Simulation summary

Crystal  Symmetry  Case  Theory  Remark  Result
the gas-phase dissociative ionization e⁻ + Te(iPr)Cl → TeCl + iPr⁺ + 2 e⁻  -  -  PBE0-D3(BJ)//ωB97X-D3(BJ)  not checked against measurements  thermochemical threshold energy at 0 K 9.42 eV
CH₃C(CH)CH₃ on Ru(101̄5)  -  -  rev-vdW-DF2  this method missed its lab check  formation energy (against CH4(g) and H2(g)) 2.06 eV
CO adsorption on Si-terminated MnP-type RhSi(011), axes ordered b < a < c  -  -  rev-vdW-DF2  -  shortest bond from adsorbate C to surface Rh 2.01 Å; C-O bond length within the adsorbate 1.17 Å
amorphous In-Ga-Zn oxide (In:Ga:Zn = 1:1:4)  -  O atom (bonded to 2 In and 1 Zn; 3.76 Å from the defect) at interstitial H (charge -1; as a hydroxyl; nearest metals Zn at 2.2 Å, Zn at 2.3 Å, In at 2.5 Å, Zn at 2.7 Å and Zn at 2.9 Å)  DFT-r2SCAN  such values missed their lab check; a learned potential made the glass; metals trap two of the electrons, and in HSE06 such forms are almost never as stable as charge +1; includes a lasting rearrangement of the glass  quadrupole coupling C_Q of ¹⁷O 4.49 MHz; field-gradient asymmetry η 0.84
Al₆Re  Cmcm  no grain boundaries, completely diffuse surface scattering, orientation average  PBEsol + a Boltzmann size-effect model  not checked against measurements; its bulk resistivity comes from a calculation that missed its lab check  thin-film resistivity at 295 K (5 nm thick) 88.7 μΩ cm; thin-film resistivity at 295 K (10 nm thick) 71.0 μΩ cm; thin-film resistivity at 295 K (20 nm thick) 61.8 μΩ cm; thin-film resistivity at 295 K (50 nm thick) 56.4 μΩ cm
adsorbate-free Mo(110)  -  Si atom (in SiH; bonded to H, and to 4 Mo of the surface) of the adsorbed product of the step SiH2* → SiH* + H* (earlier: SiH4 dissociates at its bond to H, then the fragment gives H to the face), θ = 0.89 nm⁻²  RPBE ΔSCF on r2SCAN+rVV10 geometries  not checked against measurements; the product may have lower forms  core-level Si 2p3/2 binding-energy shift (relative to Si bonded to 4 H in gaseous SiH4, after adding the adsorbate-free surface's work function) -3.98 eV
(213̄4) twin boundary in TaN of WC structure type  -  -  DFT-r2SCAN  not checked against measurements  work of cleaving the perfect crystal on the boundary's planes 6.72 J/m²
gas-phase dissociation ZrMeCl → ZrMe + Cl  -  -  r2SCAN-D4//ωB97X-D3(BJ)  not checked against measurements; a ground state's spin is unsure  bond dissociation energy at 0 K 5.33 eV